crystal & system & functional & remark & oxygen-17 quadrupolar coupling C_Q [MHz] \\
\hline
reduced-density amorphous InGaZnO4 (ρ = 4.75 g cm⁻³) & O atom (bonded to 1 In, 1 Ga and 1 Zn at 1.85 to 2.12 Å), quenched structure 5, no defects & HSE06 on r²SCAN geometries & such values missed their lab check; a learned potential made the glass & 5.21 \\